At the PBEsol level, Bi4AuPd5 (Immm) shows a density of states within about 0.2 eV of the Fermi level of 0.453 states/eV per atom.
At the r2SCAN level, Al2Fe3Si (P-3m1) (+1% (0001) biaxial strain) shows a net moment of 0.18 μB per atom.